| formula | space group | case | theory | remark | substitution energy E_sub [eV] |
|---|---|---|---|---|---|
| γ2-Al8Mn5 | - | Mo_Al (next to 8 Al and 3 Mn), on 1 of 16 sublattice sites | GAM | doubtful: it includes the strain energy of another functional's geometry | 0.0 |
| Al5As7In2 | Cm | Zn_Al (site 2 of 5), on 1 of 15 sublattice sites | PET-OMAD-S (machine-learned potential) | - | 0.8 |
| cobalt(III) phosphate (CoPO4) | Pnma | Ir_Co, on 1 of 8 sublattice sites | BEEF-vdW | not the ground state; doubtful: it includes the strain energy of another functional's geometry | 0.8 |
| NbVGe2Sb2 | P4mm | Sc substituting for Nb, 1 in 4 | HSE06 | doubtful: it includes the strain energy of another functional's geometry | -0.1 |
| Ag8LaTe6 | R-3 | Sb_Ag (7-fold site), on 1 of 16 sublattice sites | r2SCAN | - | 0.3 |
| Nb5Se4 | I4/m | Br_Se, on 1 of 12 sublattice sites | rev-vdW-DF2 | doubtful: it includes the strain energy of another functional's geometry | 1.2 |
| ScSnTe | P4/nmm | Ti substituting for Sc, 1 in 8 | mBEEF | doubtful: it includes the strain energy of another functional's geometry | 1.2 |
| ordered In0.5Ga0.5As | Pmm2 | Al_In (site 1 of 2), on 1 of 6 sublattice sites | vdW-DF2 | - | -0.9 |